Calculated properties

LaLuRh5B4 (Fmm2) by DFT-HSE06 (remark: doubtful: it includes the strain energy of another functional's geometry) → mixing enthalpy with respect to Fmmm La₂Rh₅B₄ and Fmmm Lu₂Rh₅B₄ 14.00 meV atom⁻¹